band alignment in G0W0 (on r2SCAN's bands) predicts that RbClF (1 1 0) [P4/mmm, No. 123] has a G0W0 ionization potential of the most stable surface of 7.87 eV and a G0W0 electron affinity of the most stable surface of 1.44 eV.
band alignment in G0W0 (on r2SCAN's bands) predicts that the (1 1 -1) facet of LuYO₂(O₂) [Cm, No. 8] has a G0W0 ionization potential of the most stable surface of 7.18 eV and a G0W0 electron affinity of the most stable surface of 0.80 eV.
band alignment in G0W0 (on r2SCAN's bands) gives the (110) surface of Ga2GeTe [I-42d] a G0W0 ionization potential of the most stable surface of 5.38 eV and an electron affinity χ at the G_0W_0 level of 4.20 eV.
band alignment in G0W0 (on r2SCAN's bands) predicts that BaMg₂Si₂O₇ (1 1 0) [Cmcm, No. 63] has a G0W0 ionization potential of the most stable surface of 8.61 eV and a G0W0 electron affinity of the most stable surface of 1.05 eV.
G0W0 from r2SCAN, with the vacuum from r2SCAN gives the (10-1) surface of Zr3SnO8 [P2] a G0W0 ionization potential of the most stable surface of 7.89 eV and a G0W0 electron affinity of the most stable surface of 2.21 eV.
band alignment in G0W0 (on r2SCAN's bands) predicts that the (1 1 0) facet of yttrium gallium oxide Y₃GaO₆ [Cmc2₁, No. 36] has a G0W0 ionization potential of the most stable surface of 6.89 eV and an electron affinity χ at the G_0W_0 level of 0.84 eV.
band alignment in G0W0 (on r2SCAN's bands) predicts that pyrochlore yttrium dititanate (1 1 0) has a G0W0 ionization potential of the most stable surface of 7.21 eV and an electron affinity χ at the G_0W_0 level of 2.38 eV.
band alignment in G0W0 (on r2SCAN's bands) predicts that tetragonal yttrium oxyfluoride (1 0 1) [P4/nmm, No. 129] has a G0W0 ionization potential of the most stable surface of 7.82 eV and a G0W0 electron affinity of the most stable surface of 0.45 eV.
band alignment in G0W0 (on r2SCAN's bands) predicts that the (01-12) surface of NaAsF6 [R-3] has a G0W0 ionization potential of the most stable surface of 13.47 eV and an electron affinity χ at the G_0W_0 level of 1.91 eV.
band alignment in G0W0 (on r2SCAN's bands) predicts that the (0001) facet of barium gallate (BaGa₂O₄) [P6₃22, No. 182] (remark: from the mean of two faces 1.1 eV apart; about 0.3 eV more on a face of like energy; the crystal distorts in a learned potential) has a G0W0 ionization potential of the most stable surface of 7.66 eV and an electron affinity χ at the G_0W_0 level of 2.00 eV.
band alignment in G0W0 (on r2SCAN's bands) predicts that the (10-2) surface of Na3InF6 [P21/c] (remark: about 1.1 eV more on a face of like energy) has a G0W0 ionization potential of the most stable surface of 10.90 eV and an electron affinity χ at the G_0W_0 level of 0.66 eV.
band alignment in G0W0 (on r2SCAN's bands) gives the (0 0 1) facet of lanthanum fluoride sulfide (LaSF) [P4/nmm, No. 129] a G0W0 ionization potential of the most stable surface of 7.46 eV and an electron affinity χ at the G_0W_0 level of 4.43 eV.
band alignment in G0W0 (on r2SCAN's bands) predicts that orthorhombic SZO (0 1 0) [Pnma, No. 62] (remark: from the mean of two faces 1.6 eV apart; about 1.6 eV more on a face of like energy) has a G0W0 ionization potential of the most stable surface of 6.36 eV and an electron affinity χ at the G_0W_0 level of 0.44 eV.
band alignment in G0W0 (on r2SCAN's bands) predicts that stibnite-type bismuth(III) sulfide (1 0 0) has a G0W0 ionization potential of the most stable surface of 6.35 eV and an electron affinity χ at the G_0W_0 level of 4.38 eV.
band alignment in G0W0 (on r2SCAN's bands) gives the (0 0 1) facet of lutetium oxyiodide (LuOI) [P4/nmm, No. 129] a G0W0 ionization potential of the most stable surface of 7.68 eV and an electron affinity χ at the G_0W_0 level of 2.56 eV.
band alignment in G0W0 (on r2SCAN's bands) gives the (10-2) surface of Al2Te4O11 [P21/c] a G0W0 ionization potential of the most stable surface of 6.94 eV and an electron affinity χ at the G_0W_0 level of 2.14 eV.
band alignment in G0W0 (on r2SCAN's bands) gives the (1 0 -1) facet of calcium aluminum nitride Ca₃Al₃N₅ [P-1, No. 2] (remark: about 0.5 eV more on a face of like energy) a G0W0 ionization potential of the most stable surface of 4.27 eV and an electron affinity χ at the G_0W_0 level of -0.08 eV.
band alignment in G0W0 (on r2SCAN's bands) gives the (0001) surface of LiNbO2 [P63/mmc] a G0W0 ionization potential of the most stable surface of 2.01 eV and an electron affinity χ at the G_0W_0 level of -0.45 eV.
band alignment in G0W0 (on r2SCAN's bands) gives the (0 0 1) facet of powellite (calcium molybdate) a G0W0 ionization potential of the most stable surface of 8.86 eV and a G0W0 electron affinity of the most stable surface of 3.19 eV.
band alignment in G0W0 (on r2SCAN's bands) predicts that Nb₃Sb₅O₁₅ (1 0 0) [Pnc2, No. 30] (remark: the crystal distorts in a learned potential) has a G0W0 ionization potential of the most stable surface of 5.37 eV and an electron affinity χ at the G_0W_0 level of 2.03 eV.
band alignment in G0W0 (on r2SCAN's bands) predicts that the (02-27) facet of barium holmium oxide Ba₃Ho₄O₉ [R32, No. 155] (remark: 4f levels left out) has a G0W0 ionization potential of the most stable surface of 5.55 eV and a G0W0 electron affinity of the most stable surface of 0.32 eV.
band alignment in G0W0 (on r2SCAN's bands) gives the (2 1 0) facet of warwickite MgGaO(BO₃) a G0W0 ionization potential of the most stable surface of 8.56 eV and a G0W0 electron affinity of the most stable surface of 1.96 eV.
band alignment in G0W0 (on r2SCAN's bands) gives the (110) surface of Cd3BeTe4 [P-43m] a G0W0 ionization potential of the most stable surface of 6.38 eV and an electron affinity χ at the G_0W_0 level of 4.00 eV.
band alignment in G0W0 (on r2SCAN's bands) predicts that ScSbS₃ (0 0 1) [P2₁/m, No. 11] has a G0W0 ionization potential of the most stable surface of 6.33 eV and an electron affinity χ at the G_0W_0 level of 4.63 eV.